With GGA-PBEsol, we obtain for Y2CaF8 (C2/m, monoclinic) an electron effective mass of 0.63 electron masses.

Calculations on Lu2Ba2O5 (Ima2, orthorhombic) with B3LYP+SOC yield a calculated band gap of 4.14 eV.

With LC-ωPBE, we obtain for Al4P3Sb (Amm2, orthorhombic) a calculated band gap of 5.27 eV.

With PET-OMat-S (machine-learned potential), we obtain for RhRuMnHf (F-43m, cubic) a formation energy of -0.47 eV per atom.